Task: estimate the DFT (LDA) result for BaPt3Ag2 [No. 191].
Answer: min. optical phonon freq. at Γ (imag. as negative) 35.06 cm⁻¹